First-principles data

According to LAK on r2SCAN geometries, a Zn atom (bonded to 4 O; 3.78 Å from the defect) at interstitial H (charge +1; as a hydroxyl; nearest metals Zn at 2.4 Å, Zn at 2.5 Å, Zn at 2.5 Å, In at 2.8 Å and Zn at 2.9 Å) in amorphous In-Zn oxide (In:Zn = 2:1) (remark: such values missed their lab check; a learned potential made the glass) has a ⁶⁷Zn quadrupole coupling C_Q (eQV_zz/h) of 20.9 MHz.
According to optB86b-vdW on r2SCAN geometries, In_i diffusion in NbC [Fm-3m] (remark: not checked against measurements) has a migration energy for three-dimensional diffusion of 3.70 eV, a highest saddle-point energy along the In diffusion path relative to bulk In of 14.50 eV, a ΔE (true interstitial − most stable form, on a host atom's site) of 2.09 eV and a diffusion barrier between interstitial sites, excluding paths that rest on a host atom's site of 1.61 eV.
At the r2SCAN+rVV10//rev-vdW-DF2 level, Co(Me-amd)2 adsorbed on Co/Si-terminated CoSi2(110) (Me-amd: N,N'-dimethylacetamidinate) (remark: the same calculation in rev-vdW-DF2 missed its lab check on binding energies; may be bound too weakly, as this method favours another spin) shows a Gibbs adsorption energy within the harmonic approximation at 200 °C and 10 Pa of -1.72 eV, a Gibbs adsorption energy within the harmonic approximation at 300 °C and 10 Pa of -1.29 eV and a Gibbs adsorption energy within the harmonic approximation at 400 °C and 10 Pa of -0.88 eV.
At the PBEsol on HSE06 geometries level, Ga-site Be adjacent to Ga-site Fe in wurtzite GaN (charge -1, spin 5/2, about C1 symmetry, nucleus: Ga with 4 N at 1.95 Å, 3.17 Å from the atom with the most spin) (remark: the isotropic part lacks core polarization) shows a ⁶⁹Ga isotropic hyperfine coupling of 10.1 MHz and an anisotropic part (A∥ − a_iso)/2 of the ⁶⁹Ga hyperfine interaction of 1.18 MHz.
According to r2SCAN, gold at the coincidence-lattice interface between Ru(0001) and the O-terminated (0001) face of α-quartz SiO2 (on the most open Ru position, 1 solute per 0.82 nm², 13:4 surface-cell ratio, 13.9° in-plane rotation, SiO2 under -0.9% and -0.9% strain) (remark: not checked against measurements; an idealized interface, with no sites tried inside the SiO2) has an E_seg relative to a substitutional site in bulk Ru (negative if bound) of -1.11 eV.
At the r2SCAN+rVV10//rev-vdW-DF2 level, SiH2I2* → SiH2I* + I* on the Ni-terminated (100) surface of δ-Ni2Si (b < a < c setting) with 5.7 CO/nm² preadsorbed (1.05 nm² surface supercell) (remark: the same calculation in rev-vdW-DF2 missed its lab check on clean surfaces' barriers; the layer rearranges into a higher form than its reference, and a lower one may exist; it may split as it lands) shows an activation energy (Ea) relative to the adsorbed reactant state of 0.54 eV.
According to r2SCAN on HSE06 geometries, Hf on Al's site next to Hf on Al's site in alpha-Al2O3 [R-3c] (charge -1, spin 1/2, about Ci symmetry, nucleus: O with 3 Al at 1.83 to 2.11 Å and 1 Hf at 2.13 Å, 2.13 Å from the atom with the most spin, mean of 2 alike) has a ¹⁷O quadrupole coupling constant of 2.67 MHz and a Voronoi atomic spin population ρ of 0.052 electrons.
At the r2SCAN+rVV10 level, an F atom (in C5HF6O2; bonded to C; one of 6 alike) of reacted hexafluoroacetylacetone (enol) (split into C5HF6O2 (on Ta) and H (on Ta)) on bare θ-TaN(0001), ending in Ta (adsorbed at an areal density of 1.12/nm²) (remark: the surface is metastable, as it has a lower form; other products may be lower) shows a length of the F–C bond of 1.35 Å and a height above the topmost non-hydrogen atom of the adsorbate-free surface of 3.2 Å.
According to HSE06-D3(BJ)//r2SCAN+rVV10, a neutral Sb atom on Si's site in clean Si(001)-2×1 at an in-plane strain of −1.5% (surface cell area 2.29 nm²) (remark: r2SCAN+rVV10 missed its lab check; its electronic state is in doubt; may include the trapping of the dopant's carrier; the reference's carrier lies at the surface, so it depends on that one's depth) has a segregation energy from layer 9 to layer 2, negative if favorable of -0.56 eV.
At the DLPNO-CCSD(T)/CBS//B3LYP-D4 plus ωB97M-V/SMD solvation level, the oxidation of the Si-Si bond in the silicon cluster model SiH(OH)2-SiH3 by aqueous H2O2/HF (multi-step oxidation pathway, 3 extra explicit waters, 1 mol L⁻¹ pre-associated etchant) (remark: this method missed its lab check; in ωB97M-V/SMD it lies below a neighboring minimum, so is no barrier from that side) shows a Gibbs free energy of the first transition state (Si-O bond formation and H transfer) relative to the separated reactants at 25 °C of 61.0 kJ/mol.
At the r2SCAN+rVV10 on rev-vdW-DF2 geometries level, an ordered monolayer of the alcohol C12H26O (R-OH → RO* + ½ H2, R = dodecyl) on pristine (111) facet of Al (surface density 4.84 molecules per nm², 1 in each cell) (remark: not checked against measurements) shows a Φ_bare of 4.21 eV.
At the LAK on r2SCAN geometries level, an O atom (bonded to 4 Zn; 3.84 Å from the defect) at an O vacancy (charge +2; the missing O was bonded to 4 Zn; nearest metals Zn at 2.3 Å, Zn at 2.4 Å, Zn at 2.6 Å, Zn at 3.3 Å and Zn at 3.4 Å) in a-GaZnO (Ga:Zn = 1:5) (remark: such values missed their lab check; a learned potential made the glass) shows a nuclear quadrupole coupling constant C_Q of ¹⁷O of -1.58 MHz.